compound	case	theory	remark	TS distance between the B and Si atoms that become bonded [Å]	TS distance between the H and Si atoms that become bonded [Å]	TS bond length of the B–H bond that is cleaved [Å]	lower bound on the imaginary frequency of the transition state [1/cm]
adsorbate-free Si(001)-2×1 with SB steps in the rebonded configuration	reaction BH3(g) → BH2* + H* (dissociative adsorption) at the two atoms of the upper terrace's last dimer (bare Si and bare Si), surface supercell of 4.73 nm²	r2SCAN+rVV10	the steps were kept buckled, though a level form with spins is lower in some methods	1.97	1.52	1.98	255
clean Si(001)-2×1, with one Sn atom just under the site	reaction BH3(g) → BH2* + H* (dissociative adsorption) at the two atoms of one dimer (bare Si and bare Si), 2.36 nm² cell	r2SCAN+rVV10	-	1.97	1.52	1.92	278